{"compound": "Zn2SnO4 (P4122) doped with Ce on 3.12% of the Zn sites (7.7×10²⁰ cm⁻³)", "system": "periodic array of neutral dopants, site beside 4 O, at the undoped r2SCAN lattice, no spin-orbit coupling", "method": "TASK on r²SCAN geometries", "remark": "not checked against measurements; the relaxation didn't fully converge", "mean energy of the lowest majority-spin Ce f level in the conduction band (above the valence band edge) [eV]": 3.55, "bottom of the lowest majority-spin Ce f level in the conduction band (above the valence band edge) [eV]": 3.55, "top of the lowest majority-spin Ce f level in the conduction band (above the valence band edge) [eV]": 3.55, "filling of the lowest majority-spin Ce f level in the conduction band [%]": 98, "share on Ce of the lowest majority-spin Ce f level in the conduction band [%]": 99}